First-principles data

When interstitial W in Al2SbAs (P-4m2) (an ordered alloy) is calculated with DD-RSH-CAM (remark: a lower state may be missing; a further charge may be stable; a charge may not be stable; this method missed its lab check), the highest thermodynamically stable charge state is 2 e. When Co on Hf's site in HfZrO4 (P-1) (an ordered alloy) is calculated with DD-RSH-CAM (remark: a further charge may be stable; this method missed its lab check), the highest thermodynamically stable charge state is 2 e and the lowest stable charge state is -2 e.